Q: What does PBE0-D3(BJ)//ωB97X-D3(BJ) give for gaseous CMe⁻ (triplet, anion of: methylcarbon) (remark: the singlet is spin-contaminated, so the true gap is probably about twice this)?
A: The relative electronic energy of the singlet (triplet = 0) is 0.35 eV.

Task: estimate the r²SCAN+rVV10 result for Li adatom on a free-standing 1T-TiS2 monolayer containing a single top-layer S vacancy (remark: this method missed its lab check).
Answer: −ΔE_ads at the most stable site, relative to the free atom 3.48 eV, transition-state energy for penetration relative to the free atom -1.27 eV, energy relative to bulk Li at its deepest site -1.86 eV, saddle-point energy for Li permeation through the sheet, relative to bulk Li 0.35 eV, energy of the most strongly bound site measured from the adatom state on the pristine sheet 0.02 eV and energy difference between the penetration transition state and an adatom on the pristine sheet, positive if the transition state is higher 2.23 eV

Task: estimate the TASK result for SrCu2Ga in R-3m (remark: not checked against measurements).
Answer: combined area of the spin-up and spin-down Fermi surfaces 24.0 Å⁻², mean Fermi velocity vF 9.40 ×10⁵ m/s and Fermi-level DOS per atom 0.416 states/(eV atom)

Q: What does GGA-PBEsol give for the step along [1-11] on the (110) surface of Mo in Im-3m (unreconstructed, one layer high, from the vicinal (3 2 -1) surface with terraces 6.4 Å wide, for the Mo atom with 12 neighbours within 3.25 Å)?
A: The atomic shift from the bulk-truncated position perpendicular to the vicinal plane (positive toward the vacuum) is 0.04 angstrom, the mean bond-length relaxation (d − d_bulk)/d_bulk is -0.7 % and the centroid of the occupied d-projected DOS with respect to EF is -2.54 eV.

Q: What does rev-vdW-DF2//r²SCAN+rVV10 give for the reaction O-H* + Hf(OtBu)4 → O-Hf(OtBu)3* + tBuOH (Hf(OtBu)4 = tetrakis(tert-butoxo)hafnium) at a full inhibitor layer of acetic acid (bound by AcOH + OH* → C2H3O2* + H2O; 3.4 per nm²), less one molecule per cell, on amorphous SiO2 surface bearing 4.1 OH groups per nm² (1.45 nm² supercell) (remark: not checked against measurements; one patch of a glass that a learned potential made; the separated products may be too high; the slab has a lower form)?
A: The reaction energy from the separated reactants to the separated products is -0.66 eV.

Task: estimate the HSE result for V_O near the a-Al2O3/a-InGa3Zn2O8 interface (3.1 Å from interface 2 in a-Al2O3, coordinated by 3 Al) (remark: one site in one model; one charge is only metastable; this method missed its lab check).
Answer: thermodynamic charge-state transition energy (+1/0) measured from the valence band top of amorphous InGa3Zn2O8 3.53 eV, EC − Et (+1/0, a-InGa3Zn2O8) -0.67 eV, thermodynamic charge-state transition energy (+1/0) measured from the valence band top of amorphous Al2O3 3.21 eV and EC − Et (+1/0, a-Al2O3) 2.23 eV

Q: What does RPBE//rev-vdW-DF2 give for the reaction 3/2 RhSi(s) + SiH2Cl2(g) → 1/2 Rh3Si4(s) + 1/2 SiCl4(g) + H2(g) (remark: not checked against measurements)?
A: The ΔE_rxn (electronic) is 0.02 eV, the ΔG at 200 °C with each gas at 1 bar is -0.16 eV, the ΔG at 300 °C with each gas at 1 bar is -0.19 eV and the ΔG at 400 °C with each gas at 1 bar is -0.23 eV.

Task: estimate the HSE result for Mg_i in w-aluminum nitride (net charge +2 e).
Answer: minimum principal value of the onsite force-constant tensor Φii of the magnesium atom 16.3 eV/Å², Mg self-force constant in the principal direction of intermediate stiffness 22.6 eV/Å² and maximum principal value of the onsite force-constant tensor Φii of the magnesium atom 22.6 eV/Å²

Task: estimate the r²SCAN result for a Zn atom (bonded to 4 O; 3.59 Å from the defect) at an O vacancy (charge +2; the missing O was bonded to 1 Ga and 3 Zn; nearest metals Zn at 2.1 Å, Zn at 2.2 Å, Zn at 2.3 Å, Ga at 2.4 Å and Zn at 3.5 Å) in amorphous oxide of Ga and Zn in the atomic ratio 1:5 (remark: not checked against measurements; a learned potential made the glass; includes a lasting rearrangement of the glass; without the cell's charged background, about 0.2 eV higher per unit of positive charge; with the core hole its sign may differ).
Answer: initial-state chemical shift of the Zn 1s binding energy from its mean in the defect-free film -0.11 eV and initial-state Zn 1s core-level binding energy shift relative to the same atom in the defect-free structure 0.19 eV

Q: What does r²SCAN give for an O atom (neighbours Ga at 1.87 Å (which has 4 O), Ga at 1.88 Å (3 O), Ga at 2.10 Å (6 O); 2.67 Å from the defect) at an O vacancy (charge +1; the missing O was bonded to 2 In and 2 Ga; nearest metals Ga at 1.8 Å, In at 2.5 Å, Ga at 2.6 Å, In at 2.8 Å and Ga at 3.4 Å) in amorphous oxide of In and Ga in the atomic ratio 2:1 (remark: a learned potential made the glass; it may ionize in a larger cell; this form is never the stable one in HSE06)?
A: The s contribution to the local spin moment in the PAW sphere is 0.009 electrons and the np↑ − np↓ within the atomic PAW sphere is 0.059 electrons.

Q: What does LC-ωPBE-D3(BJ)/SMD//B3LYP-D4 with no outer waters give for the aqueous conversion of [Ni(CH3O3S)(H2O)5]⁺ (octahedral, triplet, ligand bound by 1 sulfuryl O) to [Ni(CH3O3S)(H2O)4]⁺ (octahedral, triplet, ligand bound by 2 sulfuryl O) (balanced by liquid water; ligand, in any protonation state: methanesulfonate) (remark: not checked against measurements)?
A: The standard free energy change ΔG° at 25 °C is 19.5 kJ/mol.

Task: estimate the rev-vdW-DF2//r²SCAN+rVV10 result for the etch step (*Si)2(*SiCl)Si• + CCl4(g) → (*Si)2(*SiCl)SiCl + CCl3(g) (the dangling bond taking Cl from CCl4) on Si(100)-(2×1), with one Cl on each dimer atom (1.18 nm² cell) (remark: r2SCAN+rVV10 missed its lab check on barriers; no saddle was found; semilocal DFT tends to lower or remove radicals' barriers).
Answer: max(E_later − E_earlier) over all pairs of states on the reaction pathway, desorption included 0.25 eV

Q: What does LDA give for wurtzite-type AlN doped with beryllium on 4.17% of the cation sites and oxygen on 4.17% of the anion sites (fully relaxed, single Al46Be2N46O2 SQS) (remark: not checked against measurements)?
A: The lattice constant a is 3.082 angstrom and the cell length c is 4.921 angstrom.

Q: What does scalar-relativistic r²SCAN give for an isolated neutral S–Hg atom pair (lowest state found, E(AB) − E(A) − E(B)) (remark: not checked against measurements)?
A: The two-body interaction energy at 1.3 Å separation is 36.62 eV, the two-body interaction energy at 1.4 Å separation is 23.21 eV, the two-body interaction energy at 1.5 Å separation is 14.34 eV, the two-body interaction energy at 1.6 Å separation is 8.492 eV, the two-body interaction energy at 1.8 Å separation is 2.299 eV and the two-body interaction energy at 2 Å separation is 0.017 eV.

Q: What does r²SCAN + defect scattering theory give for off-center N on Si's site in tantalum disilicide in P6222 (remark: not checked against measurements)?
A: The orientationally averaged specific residual resistivity (dilute limit) is 68.6 μΩ cm per at.%, the residual resistivity increase per at.% of defects along [100], dilute limit is 72.0 μΩ cm per at.% and the dilute-limit defect resistivity per at.% for current along c is 61.7 μΩ cm per at.%.

Task: estimate the HSE result for Pca2₁ HfO2 with 12.5% Er on cation sites, compensated by vacancies on 3.12% of O sites (fully relaxed, single Hf28Er4O62 SQS) (remark: not checked against measurements; 4f levels left out).
Answer: calculated bandgap energy (counting any defect levels) 5.44 eV

Task: estimate the ωB97M-V//ωB97X-D3(BJ) result for the gas-phase dissociation ZnEt(NEtMe) → Zn(NEtMe) + C2H5 (remark: not checked against measurements).
Answer: bond dissociation energy at 0 K 3.02 eV

Task: estimate the harmonic transition-state theory on RPBE//rev-vdW-DF2 result for the reaction hfac* + HI* → Hhfac* + I* on Rh(111) (Hhfac: hexafluoroacetylacetone (enol), hfac: hexafluoroacetylacetonate) (remark: a lower minimum lies just before the saddle).
Answer: log10(kf/s⁻¹) at 200 °C, per site at unit coverages 10.9, log10(kf/s⁻¹) at 300 °C, per site at unit coverages 11.0 and log10(kf/s⁻¹) at 400 °C, per site at unit coverages 11.1

Task: estimate the ωB97X-D3(BJ) result for gaseous MoCl5(SMe2) (name: pentachloro(dimethyl sulfide)molybdenum).
Answer: Hirshfeld charge on Mo 0.61 e, least positive Hirshfeld partial charge among the chlorine atoms -0.21 e, max. Hirshfeld charge on one Cl atom -0.14 e, Hirshfeld charge on the dimethyl sulfide ligand 0.25 e, spin population (Hirshfeld) of the molybdenum atom 0.78 and minimum Cl atomic spin population (Hirshfeld) -0.02

Task: estimate the PBE0-D3(BJ)/SMD//B3LYP-D4 result for the aqueous B(OH)2-OB(OH)2 + HF + H3O⁺ reaction (B–O cleavage, B2O3 cluster model) (3 additional explicit water molecules, 1 M preassociated etchant, associative pathway) (remark: this method missed its lab check; the change with temperature is unreliable).
Answer: common logarithm of the transition-state theory (TST) rate per bond per second with 1 molar pre-associated etchant at 80 °C 3.5

Task: estimate the HSE06 on r²SCAN geometries result for an O atom (bonded to 3 Ga; 2.46 Å from the defect) at an O vacancy (charge +2; the missing O was bonded to 3 Ga; nearest metals Ga at 2.1 Å, Ga at 2.4 Å, Ga at 3.0 Å, Ga at 3.2 Å and Ga at 3.5 Å) in Ga2O3 with an amorphous structure (remark: such values missed their lab check; a learned potential made the glass; the structure isn't a minimum in HSE06; includes a lasting rearrangement of the glass).
Answer: nuclear quadrupole coupling constant C_Q of ¹⁷O 4.57 MHz

Task: estimate the a collision-limit estimate on ωB97M-V//PBE0-D3(BJ) result for the gas-phase reaction SbCl2(NHMe) → SbCl2 + NHMe (remark: not checked against measurements).
Answer: log10 of an upper bound on the high-pressure rate constant in s⁻¹ at 200 °C -9.4, log10 of an upper bound on the high-pressure rate constant in s⁻¹ at 300 °C -4.5 and log10 of an upper bound on the high-pressure rate constant in s⁻¹ at 400 °C -1.1

Q: What does RPBE give for the asymmetric 52.2° grain boundary (3 -4 0)/(2 -11 10) (Σ75) in fcc Ir (remark: not checked against measurements)?
A: The grain boundary energy is 1.67 J/m2.

Task: estimate the r²SCAN+rVV10 result for a surface Ge atom (bonded to 3 Ge, and to F of the adsorbate; 0.6 Å below the adsorbate-free surface's top heavy atom) beside reacted XeF2 (split into Xe (with no bond to the surface) and 2 × F (on Ge)) on bare Ge(100) in the p(2×2) buckled-dimer reconstruction (surface coverage 0.78 nm⁻²) (remark: other products may be lower).
Answer: minimum Ge–Ge bond length 2.45 angstrom, d_max(Ge–Ge) 2.52 angstrom and interatomic distance of the Ge-F bond (substrate to adsorbate) 1.76 angstrom